First-principles data

cubic BiNiTi (F4̄3m) was studied in r2SCAN+rVV10, where its magnetic moment equals 0.00 μB per atom.
Within optB86b-vdW, tetragonal PbF₄ (lead tetrafluoride) (I4/mmm) is found to have a magnetic moment of 0.00 μB per atom.
tetragonal InLa₂Pt₂ (P4/mbm) was studied in DFT-r2SCAN, where its magnetic moment equals 0.00 μB per atom.
Within DFT-r2SCAN, Ga2SnTe4 (I-4) is found to have a magnetic moment of 0.00 μB per atom.
Ti5NiSb2 (I4/mcm) was studied in DFT-r2SCAN, where its magnetic moment equals 0.31 μB per atom.
Within r2SCAN+rVV10, tetragonal Hg₂Nb₃Rh₂ (I4/mmm) is found to have a magnetic moment of 0.00 μB per atom.
Within DFT-r2SCAN, cubic PdP₃ (palladium triphosphide) (Im3̄) is found to have a magnetic moment of 0.00 μB per atom.
Within DFT-r2SCAN, orthorhombic Hf₂SbTh (Cmcm) is found to have a magnetic moment of 0.00 μB per atom.
Within DFT-r2SCAN, tetragonal N₃Ta₂ (P4̄m2) is found to have a magnetic moment of 0.00 μB per atom.
Within DFT-PBE, cubic AcIr (Pm3̄m) is found to have a magnetic moment of 0.00 μB per atom.
Within DFT-r2SCAN, tetragonal Ga₃LaPd (I4mm) is found to have a magnetic moment of 0.00 μB per atom.
Within optB86b-vdW, hexagonal As₄CsIO₆ (P6/mmm) is found to have a magnetic moment of 0.00 μB per atom.
orthorhombic ordered Cs₀.₅Rb₀.₅SnI₂.₅Cl₀.₅ (Pmc2₁) was studied in DFT-r2SCAN, where its magnetic moment equals 0.00 μB per atom.
hexagonal MoNbSi₄ (P6₄22) was studied in DFT-r2SCAN, where its magnetic moment equals 0.00 μB per atom.
Within DFT-r2SCAN, tetragonal Ir₃P₂ (P4/nmm) is found to have a magnetic moment of 0.00 μB per atom.
Within r2SCAN+rVV10, orthorhombic In₂Lu₄Se₇ (Cmmm) is found to have a magnetic moment of 0.00 μB per atom.
AcPtSn (I41md) was studied in r2SCAN+rVV10, where its magnetic moment equals 0.00 μB per atom.
SrCu2 (P6/mmm) was studied in DFT-PBE, where its magnetic moment equals 0.00 μB per atom.
orthorhombic Au₇Ba₈Cs₂Pt₃ (Amm2) was studied in DFT-PBE, where its magnetic moment equals 0.00 μB per atom.
Within DFT-r2SCAN, HoPtIn (P-62m) (remark: 4f moments left out) is found to have a magnetic moment of 0.00 μB per atom.
Within DFT-r2SCAN, BaSrO2 (P4/mmm) is found to have a magnetic moment of 0.00 μB per atom.
Within r2SCAN+rVV10, monoclinic HgS₄Sb₂ (C2/m) is found to have a magnetic moment of 0.00 μB per atom.
rhombohedral AsHgInSe (R3m) was studied in DFT-PBE, where its magnetic moment equals 0.00 μB per atom.
rhombohedral BaCaCu₃ (R3̄m) was studied in DFT-r2SCAN, where its magnetic moment equals 0.00 μB per atom.
Within r2SCAN+rVV10, tetragonal Al₄Ba (I4/mmm) is found to have a magnetic moment of 0.00 μB per atom.
tetragonal CoGeMg (P4/nmm) was studied in DFT-r2SCAN (remark: the magnetic order is undecided), where its magnetic moment equals 0.00 μB per atom.
Within DFT-r2SCAN, AcCo2As2 (I4/mmm) (remark: the magnetic order is undecided) is found to have a magnetic moment of 0.40 μB per atom.
ErLuCl6 (R-3) was studied in r2SCAN+rVV10 (remark: 4f moments left out), where its magnetic moment equals 0.00 μB per atom.
monoclinic F₄LiRh (P2₁/c) was studied in DFT-HSE06, where its magnetic moment equals 0.00 μB per atom.
trigonal Cu₂InP₂Y (P3̄m1) was studied in DFT-r2SCAN, where its magnetic moment equals 0.00 μB per atom.
cubic LiMg₃ (Fm3̄m) was studied in DFT-r2SCAN, where its magnetic moment equals 0.00 μB per atom.
Within r2SCAN+rVV10, orthorhombic CsH (cesium hydride) (Cmcm) is found to have a magnetic moment of 0.00 μB per atom.